[GGA-PBEsol] polar orthorhombic (Pca21) HfO2 with Al on 6.25% of the cation sites and Ta on 6.25% of the cation sites, (001) film at 0% biaxial strain, one quasi-random Hf28Al2Ta2O64 cell, lowest unconstrained path found for polarization reversal in 32 formula units (remark: not checked against measurements): switching barrier = 43.9 meV per formula unit
[DFT-LDA] Ce-doped polar orthorhombic ZrO2 (Pca2₁) with Ce on 6.25% of cation sites, (001) epitaxial film, +2% biaxial strain, alloy modeled by one Zr30Ce2O64 SQS, polarization reversal of 32 formula units along the lowest path found without constraints (remark: not checked against measurements; the path passes a structure below both polar states): switching barrier = 22.9 meV per formula unit
[HSE06 on r²SCAN+rVV10 geometries] Si-doped polar orthorhombic Hf0.25Zr0.75O2 (Pca2₁) with Si on 3.12% of cation sites, zero stress, one Zr24Hf7SiO64 SQS supercell, coherent switching path through the t-phase (remark: not checked against measurements): switching barrier = 11.9 meV per formula unit
[DFT-LDA] wurtzite ZnS with 33.3% Mg on the cation sublattice, stress-free, single Zn32Mg16S48 special quasirandom structure, lowest-barrier path found without constraints for polarization reversal in 48 formula units (remark: not checked against measurements): switching barrier = 74.7 meV per formula unit
[DFT-LDA] wurtzite AlN co-doped with Zn (12.5% of cation sites) and Ge (12.5% of cation sites), cell relaxed to zero stress, single Al36Zn6Ge6N48 SQS, all units switched together via the layered hexagonal phase (remark: not checked against measurements): switching barrier = 266.4 meV per formula unit, energy of the reversed state relative to the start, with the dopants left in place = -3.4 meV per formula unit, spontaneous polarization (half the charge switched along c) = 137.3 μC/cm²
[r2SCAN meta-GGA] wurtzite ZnO co-doped with Li (16.7% of cation sites) and Sc (16.7% of cation sites), stress-free, single Zn32Li8Sc8O48 special quasirandom structure, lowest-barrier path found without constraints for polarization reversal in 48 formula units (remark: not checked against measurements): switching barrier = 24.9 meV per formula unit
[GGA-PBEsol] wurtzite AlN with Ga on 16.7% of the cation sites and Lu on 16.7% of the cation sites, stress-free, one quasi-random Al32Ga8Lu8N48 cell, uniform polarization reversal through the layered hexagonal structure (remark: not checked against measurements): switching barrier = 200.7 meV per formula unit, energy of the reversed state relative to the start, with the dopants left in place = 0.1 meV per formula unit, spontaneous polarization (half the charge switched along c) = 122.2 μC/cm²
[r²SCAN+rVV10] polar orthorhombic (Pca21) Hf0.5Zr0.5O2 with Y on 6.25% of the cation sites and H on 3.12% of the anion sites, stress-free, one quasi-random Hf15Zr15Y2O62H2 cell, lowest unconstrained path found for polarization reversal in 32 formula units (remark: not checked against measurements): switching barrier = 46.2 meV per formula unit
[r²SCAN+rVV10] noncentrosymmetric orthorhombic Pca2₁ polymorph of Hf0.5Zr0.5O2, (011) epitaxial film, +2% biaxial strain, alloy modeled by one Hf16Zr16O64 SQS, polarization reversal of 32 formula units along the lowest path found without constraints (remark: not checked against measurements): switching barrier = 23.2 meV per formula unit
[HSE06 on r²SCAN+rVV10 geometries] wurtzite GaN co-doped with Mg (8.33% of cation sites) and Hf (8.33% of cation sites), uniform switching path through layered-hexagonal, (0001) film, ε_biax = 0%, one quasirandom Ga40Mg4Hf4N48 cell (remark: not checked against measurements): switching barrier = 443.1 meV per formula unit
[GGA-PBEsol] wurtzite ZnO with 8.33% Be on the cation sublattice, (0001) epitaxial film, -3% biaxial strain, alloy modeled by one Zn44Be4O48 SQS, polarization reversal of 48 formula units along the lowest path found without constraints (remark: not checked against measurements): switching barrier = 66.9 meV per formula unit
[r²SCAN+rVV10] wurtzite Al0.75Sc0.25N co-doped with Zn (4.17% of cation sites) and Hf (4.17% of cation sites), stress-free, single Al32Sc12Hf2Zn2N48 special quasirandom structure, lowest-barrier path found without constraints for polarization reversal in 48 formula units (remark: not checked against measurements): switching barrier = 69.2 meV per formula unit
[r²SCAN+rVV10] polar orthorhombic (Pca21) Hf0.25Zr0.75O2 with Ca on 3.12% of the cation sites and compensating vacancies on 1.56% of the O sites, zero stress, single Zr24Hf7CaO63 SQS cell, homogeneous polarization switching with polar and spacer layers interchanged (remark: not checked against measurements): switching barrier = 46.3 meV per formula unit, energy of the reversed state relative to the start, with the dopants left in place = 16.7 meV per formula unit, spontaneous polarization (half the charge switched along c) = 49.3 μC/cm²
[r2SCAN meta-GGA] wurtzite AlN co-doped with Ga (4.17% of cation sites) and Lu (4.17% of cation sites), stress-free, single Al44Ga2Lu2N48 special quasirandom structure, lowest-barrier path found without constraints for polarization reversal in 48 formula units (remark: not checked against measurements): switching barrier = 84.6 meV per formula unit
[r²SCAN+rVV10] Pca21-phase HfO2 doped with 3.12% Al and 3.12% Y (cation-site basis) and containing 1.56% compensating O vacancies (O-site basis), stress-free, single Hf30AlYO63 special quasirandom structure, lowest-barrier path found without constraints for polarization reversal in 32 formula units (remark: not checked against measurements): switching barrier = 44.9 meV per formula unit
[GGA-PBEsol] polar orthorhombic (Pca21) Hf0.5Zr0.5O2 with Y on 6.25% of the cation sites and W on 3.12% of the cation sites, stress-free, one quasi-random Zr15Hf14Y2WO64 cell, uniform polarization reversal with the polar and spacer layers swapping roles (remark: not checked against measurements): switching barrier = 44.6 meV per formula unit, energy of the reversed state relative to the start, with the dopants left in place = 0.3 meV per formula unit, spontaneous polarization (half the charge switched along c) = 53.4 μC/cm²